Simulation summary

r2SCAN+D3(BJ)-ATM+SOC gives NbV3Au2 (P-1) (remark: doubtful: it includes the strain energy of another functional's geometry) a mixing energy relative to V2Au and Nb2Au in the C2/m structure of 19.45 meV per atom.